Calculated properties

Compound; Case; Method; Remark; Largest depth attained by H along the inward normal from the uppermost host atom (negative above it) [angstrom]; Closest approach d_min of the incident particle to any Se atom [angstrom]; Closest approach d_min of the incident particle to any W atom [angstrom]; Maximum E_recoil over all Se atoms of the slab [eV]; Maximum E_recoil over all W atoms of the slab [eV]
ML WSe2; one impact of a neutral 25 eV H atom, incident along the normal, aimed at a point 0.1 Å from the highest W atom, on a line that passes 1.84 Å from Se at the top and 1.87 Å from Se at the top, slab at 0 K; r²SCAN molecular dynamics; one trajectory, not a mean; 0.85; 1.67; 0.82; 0.07; 0.54